Crystal, Case, Functional, Remark, ΔE vs. polar Pca21 film [meV per formula unit]
"ZrO2 in the centrosymmetric, antipolar orthorhombic Pbca structure", "polar-phase (001) in-plane lattice, ε∥ = -1%, this phase in its lowest-energy epitaxial orientation", DFT (LDA), not checked against measurements, -17.8
t-Hf0.5Zr0.5O2:Sc (P42/nmc) with 6.25% Sc on the cation sublattice and 1.56% charge-compensating V_O on the O sublattice, "polar-phase (001) in-plane lattice, ε∥ = 0%, this phase in its lowest-energy epitaxial orientation, single quasirandom Hf15Zr15Sc2O63 supercell", r2SCAN+rVV10, this method missed its lab check, 40.4
"Ce-substituted HfO2 (monoclinic, P21/c) with a Ce cation fraction of 6.25%", "polar-phase (001) in-plane lattice, ε∥ = -2%, this phase in its lowest-energy epitaxial orientation, single quasirandom Hf30Ce2O64 supercell", HSE06 on r2SCAN+rVV10 geometries, not checked against measurements, -41.1
monoclinic (P21/c) Hf0.5Zr0.5O2 with Ti on 6.25% of the cation sites, "clamped to the polar phase's (111) plane at +2% biaxial strain, in its own lowest orientation, one quasi-random Hf15Zr15Ti2O64 cell", DFT-PBEsol, not checked against measurements, -21.1
antipolar orthorhombic (Pbca) ZrO2 with Ti on 6.25% of the cation sites, "clamped to the polar phase's (001) plane at -2% biaxial strain, in its own lowest orientation, one quasi-random Zr30Ti2O64 cell", DFT-PBEsol, not checked against measurements, -32.7
t-HfO2 (P42/nmc), "polar-phase (001) in-plane lattice, ε∥ = -2%, this phase in its lowest-energy epitaxial orientation", DFT (LDA), the same calculation in r2SCAN+rVV10 missed its lab check, 60.4
m-Hf0.5Zr0.5O2 (P21/c), "polar-phase (111) in-plane lattice, ε∥ = +3%, this phase in its lowest-energy epitaxial orientation, single quasirandom Hf16Zr16O64 supercell", DFT (LDA), not checked against measurements, -54.3
antipolar orthorhombic (Pbca) ZrO2 with Ce on 6.25% of the cation sites, "clamped to the polar phase's (001) plane at -3% biaxial strain, in its own lowest orientation, one quasi-random Zr30Ce2O64 cell", HSE06 on r2SCAN+rVV10 geometries, not checked against measurements, -70.6
P21/c monoclinic phase of HfO2 with Mg dopants at 3.12% of cation sites and charge-neutralizing O vacancies at 1.56% of sites, "polar-phase (001) in-plane lattice, ε∥ = -2%, this phase in its lowest-energy epitaxial orientation, single quasirandom Hf31MgO63 supercell", HSE06 on r2SCAN+rVV10 geometries, not checked against measurements, -53.6
polar Pca2₁ ZrO2 containing Sr on 3.12% of cation sites together with compensating O-site vacancies on 1.56% of O sites, "polar-phase (001) in-plane lattice, ε∥ = -1%, this phase in its lowest-energy epitaxial orientation, single quasirandom Zr31SrO63 supercell", DFT (LDA), not checked against measurements, 0.0
polar Pca2₁ ZrO2 containing Ca on 3.12% of cation sites together with compensating O-site vacancies on 1.56% of O sites, "polar-phase (111) in-plane lattice, ε∥ = -1%, this phase in its lowest-energy epitaxial orientation, single quasirandom Zr31CaO63 supercell", DFT-PBEsol, not checked against measurements, 0.0
polar orthorhombic (Pca21) HfO2 with Ti on 6.25% of the cation sites, "clamped to the polar phase's (001) plane at -3% biaxial strain, in its own lowest orientation, one quasi-random Hf30Ti2O64 cell", DFT-PBEsol, not checked against measurements, -61.1
polar Pca2₁ Hf0.5Zr0.5O2 containing Ca on 3.12% of cation sites together with compensating O-site vacancies on 1.56% of O sites, "polar-phase (001) in-plane lattice, ε∥ = -3%, this phase in its lowest-energy epitaxial orientation, single quasirandom Zr16Hf15CaO63 supercell", DFT-PBEsol, not checked against measurements, -59.3
polar Pca2₁ ZrO2 containing Gd on 6.25% of cation sites together with compensating O-site vacancies on 1.56% of O sites, "polar-phase (001) in-plane lattice, ε∥ = 0%, this phase in its lowest-energy epitaxial orientation, single quasirandom Zr30Gd2O63 supercell", DFT-r2SCAN, not checked against measurements, 0.0
"Y-substituted Pbca ZrO2 (antipolar orthorhombic), Y/(all cations) = 6.25%, compensating O vacancy site fraction = 1.56%", "polar-phase (111) in-plane lattice, ε∥ = +2%, this phase in its lowest-energy epitaxial orientation, single quasirandom Zr30Y2O63 supercell", r2SCAN+rVV10, not checked against measurements, -3.4
tetragonal (P42/nmc) Hf0.5Zr0.5O2 with Ge on 6.25% of the cation sites, "clamped to the polar phase's (111) plane at +2% biaxial strain, in its own lowest orientation, one quasi-random Hf15Zr15Ge2O64 cell", DFT (LDA), "the same calculation in r2SCAN+rVV10 missed its lab check; the tetragonal cell is distorted, and is tetragonal only on average", -10.7
polar orthorhombic (Pca21) HfO2 with Ba on 3.12% of the cation sites and compensating vacancies on 1.56% of the O sites, "clamped to the polar phase's (001) plane at +1% biaxial strain, in its own lowest orientation, one quasi-random Hf31BaO63 cell", DFT (LDA), not checked against measurements, -5.7
"Mg-substituted Pbca ZrO2 (antipolar orthorhombic), Mg/(all cations) = 3.12%, compensating O vacancy site fraction = 1.56%", "polar-phase (001) in-plane lattice, ε∥ = +2%, this phase in its lowest-energy epitaxial orientation, single quasirandom Zr31MgO63 supercell", DFT-PBEsol, not checked against measurements, -17.2
"Ga-substituted Pbca Hf0.5Zr0.5O2 (antipolar orthorhombic), Ga/(all cations) = 6.25%, compensating O vacancy site fraction = 1.56%", "polar-phase (001) in-plane lattice, ε∥ = +1%, this phase in its lowest-energy epitaxial orientation, single quasirandom Hf15Zr15Ga2O63 supercell", DFT-r2SCAN, not checked against measurements, 2.2
polar Pca2₁ HfO2 containing Sr on 3.12% of cation sites together with compensating O-site vacancies on 1.56% of O sites, "polar-phase (001) in-plane lattice, ε∥ = -2%, this phase in its lowest-energy epitaxial orientation, single quasirandom Hf31SrO63 supercell", r2SCAN+rVV10, not checked against measurements, -24.3
polar orthorhombic (Pca21) ZrO2 with Ge on 6.25% of the cation sites, "polar-phase (111) in-plane lattice, ε∥ = +1%, this phase in its lowest-energy epitaxial orientation, single quasirandom Zr30Ge2O64 supercell", HSE06 on r2SCAN+rVV10 geometries, not checked against measurements, 0.0
polar orthorhombic (Pca21) Hf0.5Zr0.5O2 with Gd on 6.25% of the cation sites and compensating vacancies on 1.56% of the O sites, "clamped to the polar phase's (111) plane at +1% biaxial strain, in its own lowest orientation, one quasi-random Hf15Zr15Gd2O63 cell", DFT (LDA), not checked against measurements, 0.0
"Al-substituted Pbca HfO2 (antipolar orthorhombic), Al/(all cations) = 6.25%, compensating O vacancy site fraction = 1.56%", "polar-phase (111) in-plane lattice, ε∥ = 0%, this phase in its lowest-energy epitaxial orientation, single quasirandom Hf30Al2O63 supercell", DFT-r2SCAN, not checked against measurements, 2.5
"Y-substituted Pbca Hf0.5Zr0.5O2 (antipolar orthorhombic), Y/(all cations) = 6.25%, compensating O vacancy site fraction = 1.56%", "polar-phase (001) in-plane lattice, ε∥ = +2%, this phase in its lowest-energy epitaxial orientation, single quasirandom Hf15Zr15Y2O63 supercell", HSE06 on r2SCAN+rVV10 geometries, not checked against measurements, -11.5